Computed values

tetragonal Ca$_2$ScPd$_3$ (space group P4/mmm), (110) slab, 9.5 Å thick layer
functional: HSE
work function Φ: 3.11 eV

InGa4Al (space group C2/m), (100) surface, 10.2 Å film
functional: r²SCAN
work function Φ: 4.22 eV

cubic Pd$_2$P (space group Fm$\bar{3}$m), (311) slab, 8.5 Å thick layer
functional: rev-vdW-DF2
work function Φ: 5.02 eV

tetragonal ScZrN$_2$ (space group P4/mmm), (110) slab, 11.3 Å thick layer
functional: r2SCAN+SOC
work function Φ: 2.00 eV

LuWO4 (space group P2/c), (010) surface, 16.4 Å film
functional: HSE
work function Φ: 3.51 eV

InBiO$_2$, (10-10) film, thickness: approx. 9 Å, indexing: ordered cell
functional: rev-vdW-DF2
remark: doubtful
work function Φ: 4.46 eV

tetragonal Nb$_2$MoGa$_2$ (space group P4/mbm), (101) slab, 10.9 Å thick layer
functional: HSE
work function Φ: 3.95 eV

trigonal RhPd (space group P3m1), (11$\bar{2}$0) slab, 9.5 Å thick layer
functional: GGA-PBEsol
work function Φ: 4.91 eV

PtZn3, (100) film, about 8 Å thick
functional: HSE
remark: doubtful
work function Φ: 4.42 eV

orthorhombic Ag$_4$Cu (space group Cmcm), (100) slab, 5.9 Å thick layer
functional: HSE
work function Φ: 4.13 eV

tetragonal Nb$_2$Si (space group I4/mcm), (101) slab, 7.8 Å thick layer
functional: GGA-PBEsol
work function Φ: 3.99 eV

IrSbP (space group P21/c), (010) surface, 9.3 Å film
functional: DFT-LDA
work function Φ: 5.07 eV

tetragonal CaZn$_2$Si$_2$ (space group I4/mmm), (100) slab, 8.3 Å thick layer
functional: r²SCAN
work function Φ: 3.68 eV

trigonal CoCu$_2$Al$_3$ (space group P3m1), (11$\bar{2}$0) slab, 6.8 Å thick layer
functional: HSE
work function Φ: 4.17 eV

tetragonal LaCoBC (space group P4/nmm), (001) slab, 7.7 Å thick layer
functional: GGA-PBEsol
work function Φ: 2.78 eV

RhCu$_5$, (010) film, ~7 Å thick
functional: GGA-PBEsol
work function Φ: 4.85 eV

orthorhombic Ta$_5$Pd (space group Cmmm), (010) slab, 6.7 Å thick layer
functional: BEEF-vdW
work function Φ: 4.85 eV

Nb$_3$Se$_2$, sheet
functional: r²SCAN
work function Φ: 4.07 eV

Mn3Co (space group P63/mmc), (0001) surface, 7.8 Å film
functional: HSE
work function Φ: 4.84 eV

Ca2Mg2Cu, (11-20) film, about 8 Å thick (on the ordered crystal's own axes), with Li for the outermost Ca
functional: GGA-PBEsol
work function Φ: 3.44 eV

TaRu$_3$, (0001) film, approx. thickness 9 Å, Al instead of the outermost Ru
functional: GGA-PBEsol
work function Φ: 4.37 eV

orthorhombic La$_2$YRhPd$_2$Sn$_3$ (space group Amm2), (010) slab, 19.6 Å thick layer
functional: BEEF-vdW
work function Φ: 2.95 eV

monoclinic HfZrTiTe$_6$ (space group Cm), sheet, N = 2 layers
functional: TASK
work function Φ: 4.71 eV

ordered WS$_{1.5}$Te$_{0.5}$, substitutional bismuth on the tungsten site (BiW) (next to 5 S and 1 Te) in a sheet, sublattice concentration 1/12
functional: DFT-LDA
remark: doubtful
work function Φ: 5.62 eV

tetragonal Pt$_2$CuIn (space group I4/mmm), (100) slab, 4.0 Å thick layer
functional: HSE
remark: doubtful: the k-mesh, or the interpolation on it, may be too coarse
work function Φ: 4.80 eV

monoclinic Co$_2$Ni$_3$Al$_2$ (space group C2/m), (100) slab, 3.7 Å thick layer
functional: HSE
remark: doubtful
work function Φ: 3.98 eV

cubic Ca$_3$Ir$_4$Sn$_4$ (space group I$\bar{4}$3m), (100) slab, 8.0 Å thick layer
functional: SG4
work function Φ: 4.20 eV

PdAu2Cu2Zn2, (001) film, about 12 Å thick (on the ordered crystal's own axes)
functional: HSE
remark: doubtful
work function Φ: 4.42 eV

hexagonal CaLaNi$_4$Ge$_2$ (space group P$\bar{6}$m2), (11$\bar{2}$0) slab, 6.1 Å thick layer
functional: HSEsol
work function Φ: 3.49 eV

monoclinic Mg$_3$ZnAl (space group C2/m), (110) slab, 16.7 Å thick layer
functional: r2SCAN+D3(BJ)
work function Φ: 3.79 eV

Ti$_2$WB$_2$, (100) film, ≈9-Å-thick layer with the outermost Ti substituted by Zr, indices in the ordered crystal's lattice basis
functional: HSE
work function Φ: 3.38 eV

Y2IrNiAl (100) (space group Imm2), t_film = 6.2 Å
functional: vdW-DF2
work function Φ: 3.71 eV